Task: estimate the HSE06+SOC result for an Al0.4375Ga0.5625As0.25Sb0.75/In0.0625Al0.5625Ga0.375Sb heterostructure, (001) orientation, at the in-plane lattice constant of InAs.
Answer: conduction-band offset (second layer minus the first layer) 0.233 eV, valence-band offset (first layer minus the second layer) -0.067 eV, calculated E_g(first layer) 1.042 eV and calculated E_g(second layer) 1.207 eV

Task: estimate the HSE06+SOC result for an In0.375Al0.625Sb/In0.25Al0.75Sb heterostructure, (001) orientation, at the in-plane lattice constant of InAs0.5625Sb0.4375.
Answer: conduction-band offset (second layer minus the first layer) 0.096 eV, valence-band offset (first layer minus the second layer) 0.058 eV, calculated E_g(first layer) 1.237 eV and calculated E_g(second layer) 1.391 eV

Q: What does HSE06+SOC give for In0.625Al0.375P/AlAs on GaAs(110)?
A: The conduction-band offset (second layer minus the first layer) is -0.042 eV, the valence-band offset (first layer minus the second layer) is -0.067 eV, the calculated E_g(first layer) is 2.078 eV and the calculated E_g(second layer) is 1.969 eV.

Q: What does HSE06+SOC give for a Zn0.9375Mg0.0625Te/AlAs0.1875Sb0.8125 heterostructure, (110) orientation, at the in-plane lattice constant of AlAs0.1875Sb0.8125 (remark: this method failed a lab check: barrier for electrons)?
A: The conduction-band offset (second layer minus the first layer) is -0.147 eV.

Task: estimate the HSE06+SOC result for In0.1875Ga0.8125As0.5P0.5/Al0.8125Ga0.1875As0.5625P0.4375 on GaAs(110).
Answer: conduction-band offset (second layer minus the first layer) 0.019 eV, valence-band offset (first layer minus the second layer) 0.388 eV, calculated E_g(first layer) 1.572 eV and calculated E_g(second layer) 1.979 eV

Task: estimate the HSE06+SOC result for a Si0.3125Ge0.6875/Si0.125Ge0.875 heterostructure, (110) orientation, at the in-plane lattice constant of Ge.
Answer: conduction-band offset (second layer minus the first layer) -0.005 eV, valence-band offset (first layer minus the second layer) -0.121 eV, calculated E_g(first layer) 0.893 eV and calculated E_g(second layer) 0.767 eV

Q: What does a dielectric-dependent hybrid+SOC give for a SrSnO3/KTa0.25Nb0.75O3 heterostructure, (001) orientation, at the in-plane lattice constant of NdScO3 (remark: this method failed a lab check: barrier for electrons)?
A: The conduction-band offset (second layer minus the first layer) is -0.787 eV.

Q: What does HSE06+SOC give for a Mg0.375Zn0.625O/ZnO heterostructure, (0001) orientation, at the in-plane lattice constant of ZnO?
A: The conduction-band offset (second layer minus the first layer) is -0.535 eV, the calculated E_g(first layer) is 3.341 eV and the calculated E_g(second layer) is 2.472 eV.